Calculated properties

At the rev-vdW-DF2 level, the band of the bend of OH bonded to Hf and O (the higher in wavenumber of 2 such; one mode per cell) at the reacting site after the step O-HfCl3* + H2O2 → O-HfCl2(OOH)* + HCl (earlier: HfCl4 binds at O-H and loses Cl as HCl) on α-cristobalite SiO2(101) surface with 4.9 single silanol groups per nm² (computational cell 1.6 nm² in area) (remark: such values missed their lab check in r2SCAN+rVV10; the product may have lower forms) shows a band position (harmonic approximation) of 1232 1/cm.